Calculated properties

According to DFT (r2SCAN), RaMn3O6 (Cmcm) has a density ρ of 5.68 g/cc, an energy relative to competing phases of 35 meV/atom and a cohesion energy of 5.11 eV/atom.

According to DFT-PBE, hexagonal CsAlF4 (P-62m, no. 189) has a density ρ of 3.84 g/cc, an energy relative to competing phases of 7 meV/atom and a cohesion energy of 4.80 eV/atom.